Computed values

Ca₂Ge₂NiPt [P4̄m2] by MS-B86bl => average volume per atom 21 Å³ per atom
As₃BiSe₄Zr₄ [Cm] by PET-OMAD-S (machine-learned potential) => average volume per atom 21 Å³ per atom
HfNi₂Si₂ [I4/mmm], P = 10 GPa by r2SCAN-L => average volume per atom 13 Å³ per atom
Hf3MnP4 [P3m1] by HSE => average volume per atom 16 Å³ per atom
KAgF2 [P63/mmc] by r²SCAN => average volume per atom 16 Å³ per atom
AgSnTi [F4̄3m] by OFR2 (remark: not the ground state) => average volume per atom 21 Å³ per atom
Ge₄Se₄SnTe [R3m], (0001)-plane biaxial strain: -1.5% by DFT-LDA (remark: doubtful: it relaxed to a cell whose proportions differ from the given one's by over 8%) => average volume per atom 23 Å³ per atom
CsRhSe₂ [R3m] by r²SCAN => average volume per atom 26 Å³ per atom